Calculated properties

## orthorhombic La3B4(100) slab in #71, 4.8-Å-thick slab
DFT-r2SCAN results
mean nearest-neighbour (NN) spacing: 2.051 angstrom
geometric slab thickness excluding atomic radii: 3.954 angstrom
shortest interatomic distance: 1.589 angstrom

## orthorhombic Pt2GeSn in #59
DFT-HSE06 results
electronic DOS in a window of about ±0.2 eV centered on the Fermi energy: 0.288 states/eV per atom

## trigonal InGaTe(11-20) slab in #156, 4.2-Å-thick slab
DFT-HSE06 results
computed VBM–CBM gap: 0.70 eV

## YSc5InN7 in R3m, Pb substituting for Sc (site 2 of 5), 1 in 15
DFT-PBEsol results
remark: doubtful
energy of substitution: 7.06 eV

## scheelite-type LuVO4 in I41/a, Bi substituting for Lu, 1 in 8
DFT-r2SCAN results
energy of substitution: 6.86 eV

## tetragonal RbCaCl3(100) slab in #140, 11.0-Å-thick slab
DFT-PBEsol results
surface energy: 0.27 J/m2

## orthorhombic TaNbGe in #62
DFT-PBEsol results
Debye temperature from elastic constants: 389.4 K

## tetragonal Pd5CdP in #123, neutral interstitial N (N_{i}), 28-atom simulation cell
DFT-r2SCAN results
maximum atomic displacement in the host lattice: 0.567 angstrom